DFT results

## Ru(CH2CHCHCH2)(a) → Ru(a) + CH2CHCHCH2(a) on the (10-15) face of ruthenium
harmonic transition-state theory on RPBE//rev-vdW-DF2 results
log10 of the forward rate constant in s⁻¹ (200 °C): 4.5
log10 of the forward rate constant in s⁻¹ (300 °C): 6.0
log10 of the forward rate constant in s⁻¹ (400 °C): 7.1
log10 of the backward rate constant in s⁻¹ (300 °C, per site at unit coverages): 4.3

## clean W(110) vs. methylated amorphous SiO2 as a proxy for SiOCH, with Si-CH3 and OH densities of 2.8 and 1.4 nm⁻², initial uptake of bis(ethylcyclopentadienyl)ruthenium after the inhibitor trimethoxy(propyl)silane (100 Pa; a layer with a one-molecule gap in each cell wherever it stays), gas-phase precursor at a pressure of 10 Pa
transition-state theory on r²SCAN+rVV10 (no better than guessing on published processes) results
remark: this method missed its lab check on sticking probabilities; first steps on ideal surfaces, not a film's selectivity; one patch of a glass that a learned potential made; the limits are for a further step that takes 1 s or no time; the slab may have a lower form; this approach missed its lab check on selectivity
lower limit of log10 of the uptake rate on W(110) over that on SiOCH (150 °C): 18.8
upper limit of log10 of the uptake rate on W(110) over that on SiOCH (150 °C): 22.8

## monoclinic Hf0.5Zr0.5O2, space group P21/c, doped with scandium (6.25% of cation sites) and containing 1.56% compensating oxygen vacancies, in-plane cell vectors of the polar phase's (001) plane scaled by +1% biaxial strain, own orientation of lowest energy, one special quasi-random Hf15Zr15Sc2O63 cell
r²SCAN+rVV10 results
monoclinic angle: 99.0 degrees
volume per cation site: 34.80 Å³
mean in-plane stress (positive if tensile): 3.3 GPa

## α-quartz silicon dioxide in P3221, S_O-Cu_i pair, charge +1, atom: S with 2 Si at 2.12 to 2.13 Å and 1 Cu at 2.13 Å, part of the defect
r²SCAN ΔSCF results
remark: such values missed their lab check, which had only other elements
core-level S 2p binding-energy shift (relative to S on O's site at charge 0): 1.62 eV
initial-state part of the S 2p shift (relative to S on O's site at charge 0): 1.80 eV
final-state (screening) part of the S 2p shift (relative to S on O's site at charge 0): -0.18 eV

## amorphous In-Ga-Zn oxide (In:Ga:Zn = 4:1:1), O atom (neighbours Ga at 1.80 Å (which has 4 O), Zn at 1.97 Å (4 O), In at 2.13 Å (6 O)), defect-free, quenched sample 1, 1 eV broadening, energy scale calibrated to ZnO's measured peak
r²SCAN with a full core hole results
remark: not checked against measurements; a learned potential made the glass
peak cross-section of the O K-edge absorption (1st of 2 peaks): 1.09 Mb
peak cross-section of the O K-edge absorption (2nd of 2 peaks): 0.84 Mb

## Si(001) with an overlayer of Si3N4, N atom (bonded to 3 Si at 1.75 to 1.79 Å; 2.9 Å from the defect's centre; 2.9 Å into the amorphous Si3N4 from the interface) at interstitial H (charge +1; 1.5 Å into the amorphous Si3N4 from the interface) in a stack
PBEsol ΔSCF on HSE06 geometries results
remark: atoms' shifts narrowly missed their lab check; one small model of the interface
core-level N 1s binding-energy shift (relative to the same atom without the defect): 0.75 eV
initial-state part of the N 1s shift (relative to the same atom without the defect): 0.77 eV
final-state (screening) part of the N 1s shift (relative to the same atom without the defect): -0.02 eV

## Sc,F-codoped polar orthorhombic HfO2 (Pca2₁) with Sc on 3.12% of cation sites and F on 1.56% of anion sites, stress-free, single Hf31ScO63F special quasirandom structure, collective polarization reversal through the nonpolar tetragonal intermediate
r²SCAN+rVV10 results
remark: not checked against measurements
switching barrier: 86.3 meV per formula unit
energy of the reversed state relative to the start, with the dopants left in place: 3.6 meV per formula unit
spontaneous polarization (half the charge switched along c): 52.6 μC/cm²

## solid HfF4 in C2/c, etch reaction HfF4(s) + 2 pyridine(g) → HfF4(py)2(g) (py = pyridine)
r²SCAN+rVV10 results
overall reaction energy per atom removed: 0.45 eV

## the reaction PF* → F* + P* on Al/Ni-terminated NiAl(110)
optB88-vdW//rev-vdW-DF2 results
remark: the same calculation in rev-vdW-DF2 missed its lab check; the saddle is mainly another motion than the bond's breaking
activation barrier from the adsorbed reactant: 0.53 eV

## Cu2O(100) with 5.6 bridging OH per nm² (a model of copper's native oxide), reaction [C6H6N]* + Ru(EtCp)2 → EtCp* + [C6H6N]Ru(EtCp) (Ru(EtCp)2 = bis(ethylcyclopentadienyl)ruthenium) at a full inhibitor layer of aniline (bound by aniline + OH* → C6H6N* + H2O; 4.2 per nm²), less one molecule per cell,, 1.43 nm² cell
optB88-vdW//r²SCAN+rVV10 results
remark: not checked against measurements; a surface atom is drawn up, over an unknown barrier; from a constrained structure, not a true saddle
transition-state energy (relative to the separated reactants): 3.79 eV
activation barrier (from the adsorbed state): 4.79 eV

## low-density non-crystalline InGaZnO4 (mass density 5.53 g/cm³), O atom (neighbours Zn at 1.88 Å (which has 3 O), Ga at 1.89 Å (4 O), Zn at 2.07 Å (4 O), Zn at 2.09 Å (4 O); 2.21 Å from the defect) at an O vacancy (charge +2; the missing O was bonded to 2 Ga and 3 Zn; nearest metals Zn at 2.1 Å, Ga at 2.2 Å, Zn at 2.4 Å, Zn at 2.4 Å and Ga at 2.8 Å), broadening width 1 eV, energies corrected to reproduce the experimental peak in ZnO
r²SCAN with half a core hole results
remark: not checked against measurements; a learned potential made the glass; includes a lasting rearrangement of the glass
peak cross-section of the O K-edge absorption (the only peak): 1.49 Mb

## layered hexagonal phase of AlN with a scandium cation fraction of 8.33%, constrained to stay flat, Al44Sc4N48 SQS supercell, one configuration, coherent with wurtzite (0001) at -2% biaxial strain
r²SCAN+rVV10 results
remark: not checked against measurements
lattice constant a: 3.079 Å
lattice constant c: 4.530 Å

## dissociation of adsorbed C2H6 into adsorbed C2H5 and H on Mo(321)
RPBE//rev-vdW-DF2 results
remark: not checked against measurements
reaction energy (each species adsorbed separately): -0.73 eV

## cubic boron nitride, point defect Mg_B, [defect] = 1×10²⁰ cm⁻³, q = -1, ignoring scattering from mobile carriers
PBEsol (partly with r²SCAN force constants) + T-matrix and Boltzmann transport results
remark: the same calculation in r2SCAN missed its lab check on dopants that give free carriers; the defect's scattering is probably a little low
mean phonon-defect scattering rate (3 THz): 0.23 ns⁻¹
mean phonon-defect scattering rate (4 THz): 0.84 ns⁻¹
mean phonon-defect scattering rate (6 THz): 8.5 ns⁻¹
mean phonon-defect scattering rate (8 THz): 130 ns⁻¹
mean phonon-defect scattering rate (12 THz): 130 ns⁻¹
mean phonon-defect scattering rate (16 THz): 110 ns⁻¹

## gaseous tert-butylamine (tBuNH2), C atom (bonded to 3 H and C; one of 3 alike), isolated gas-phase molecule
RPBE ΔSCF on r²SCAN+rVV10 geometries results
core-level C 1s binding energy (from the vacuum level, calibrated to one measured line): 290.31 eV
core-level C 1s binding-energy shift (relative to C bonded to 4 H in gaseous CH4): -0.54 eV

## isolated rhodium atom adsorbed on the graphene basal plane, adsorption only, no surface reaction
r²SCAN+rVV10 results
remark: this method missed its lab check
binding energy against the free atom (positive if bound): 1.40 eV

## Pt substituting for one W atom at a depth of 4.4 Å in W(110)
r²SCAN+rVV10 on rescaled rev-vdW-DF2 geometries results
remark: the same calculation in rev-vdW-DF2 missed its lab check on pure metals
substitution energy (Pt taken from solid Pt, W returned to solid W): 0.96 eV

## 3C-SiC in F-43m, interstitial H, 3C polytype, charge +1, Cs symmetry, local vibrational mode: the highest of 2, mainly a stretch of C-H
r2SCAN meta-GGA results
harmonic wavenumber: 2747 cm-1
harmonic wavenumber (D in place of the defect's H): 2022 cm-1
harmonic wavenumber (¹³C in place of ¹²C at a C 1.11 Å from the defect's H): 2738 cm-1

## rhombohedral Li3Al2 intermetallic in R-3m, r²SCAN geometry
DFT (PBEsol) results
ballistic conductance per area (across the (0001) plane): 0.406 ×10¹⁵ S/m²
ballistic conductance per area (across the (10-10) plane): 0.458 ×10¹⁵ S/m²
ballistic conductance per area (across the (11-20) plane): 0.450 ×10¹⁵ S/m²
ballistic conductance per area (across the (10-11) plane): 0.444 ×10¹⁵ S/m²

## gas-phase electron-impact dissociative ionization MoH4 + e⁻ → MoH3⁺ (rearranged) + H + 2e⁻
r²SCAN-D4//ωB97X-D3(BJ) results
remark: not checked against measurements
thermochemical threshold energy at 0 K: 10.22 eV

## HfF4(100) with one added HfF4 unit, reaction Hf(hfac)* + 3 F* → HfF3(hfac)(g) at the added Hf atom (originally bonded to 6 F), 1.52 nm² cell
rev-vdW-DF2//r²SCAN+rVV10 results
remark: not checked against measurements
desorption energy of the etch product: 1.93 eV

## Si dangling bond (backed by two O and one Ge) near the interface of SiO2 on Ge(001), 1.1 Å into the amorphous SiO2 from interface 2, total charge +1, reaction: Si-H + H in a bond of the channel → bare Si + H2
HSE06 hybrid DFT results
remark: one path at one site in one model; the bonds that change differ from those named; this method missed its lab check
energy of the initial state relative to the neutral dangling bond alone, H2 in the gas and a hole at the valence edge of Ge: -0.77 eV
energy of the final state relative to the neutral dangling bond alone, H2 in the gas and a hole at the valence edge of Ge: -1.19 eV

## isolated neutral Al–Ru atom pair, energy: CM frame, scattering: classical, potential: repulsive part, state: lowest found
scalar-relativistic r²SCAN results
remark: not checked against measurements
momentum-transfer cross section (at 100 eV): 3.58 Å²
momentum-transfer cross section (at 300 eV): 2.17 Å²
momentum-transfer cross section (at 1000 eV): 1.07 Å²
momentum-transfer cross section (at 3000 eV): 0.514 Å²

## Mo adsorbed on free-standing single-layer 2H-WSe2
dielectric-dependent range-separated hybrid r²SCAN results
remark: the same atoms are lower as another defect; such values missed their lab check
transition level above valence band (+1/0): 1.11 eV
transition level below conduction band (+1/0): 1.47 eV
transition level relative to the vacuum level (+1/0): -4.66 eV